Computed values

We ran r²SCAN on La₃Co₂Sn₄ (C2/m) and found that its elastic constant (C46) is 5.8 GPa.
When Y2IrGa3 (Cm) is calculated with r²SCAN, the permittivity at 633 nm (ε1) is -0.17 and the permittivity at 633 nm (ε2) is 18.